| Crystal | Space group | Theory | Volume [Å3/atom] |
|---|---|---|---|
| Sr2OIBr | C2/m, no. 12 | r²SCAN+rVV10 | 32 |